PBEsol predicts that a VScNO(11-20) slab (R3m, no. 160) (thickness t = 4.5 Å) (remark: doubtful) has a work function φ of 2.93 eV.